Computed values

We ran r2SCAN on tetragonal Al<sub>2</sub>Cu<sub>2</sub>Sr [I4/mmm, #139] and found that its Fermi-level DOS projected onto Sr 4d orbitals (per eV per Sr atom) is 0.60, its Fermi-level DOS projected onto Cu 3d orbitals (per eV per Cu atom) is 0.11 and its Fermi-level DOS projected onto Al 3p orbitals (per eV per Al atom) is 0.58. When orthorhombic In<sub>3</sub>Au<sub>5</sub> [Cmcm, #63] is calculated with r2SCAN, the Fermi-level DOS projected onto Au 5d orbitals (per eV per Au atom) is 0.067, the Fermi-level DOS projected onto In 5s orbitals (per eV per In atom) is 0.13 and the Fermi-level DOS projected onto In 5p orbitals (per eV per In atom) is 0.30. When orthorhombic Pt<sub>4</sub>Co<sub>3</sub>Fe [Pmma, #51] is calculated with r2SCAN, the Fermi-level DOS projected onto Fe 3d orbitals (per eV per Fe atom) is 0.24, the Fermi-level DOS projected onto Co 3d orbitals (per eV per Co atom) is 0.50 and the Fermi-level DOS projected onto Pt 5d orbitals (per eV per Pt atom) is 0.27. When monoclinic EuGe<sub>2</sub>O<sub>5</sub> [C2/c, #15] is calculated with r2SCAN, the Fermi-level DOS projected onto Eu 5d orbitals (per eV per Eu atom) is 0.013, the Fermi-level DOS projected onto Eu 4f orbitals (per eV per Eu atom) is 3.17, the Fermi-level DOS projected onto Ge 4s orbitals (per eV per Ge atom) is 0.026, the Fermi-level DOS projected onto Ge 4p orbitals (per eV per Ge atom) is 0.005 and the Fermi-level DOS projected onto O 2p orbitals (per eV per O atom) is 0.016.